Computed values

La2RhCu3Sb4 (lanthanum rhodium copper antimonide) (P-4m2) by HSE06 -> calculated band gap with spin-orbit coupling 0.00 eV